DFT results

1. stannite Cu2ZnGeSe4 (space group I-42m), -3.6% uniaxial strain along [100]: PBEsol theoretical band gap 0.00 eV; vs observed: unstrained Cu2ZnGeSe4 (phase not stated): band gap 1.63 eV (direct)
2. CdPbSeTe (space group P3m1), at 1.5 GPa: HSE06+D3(BJ) theoretical smallest direct gap 0.438 eV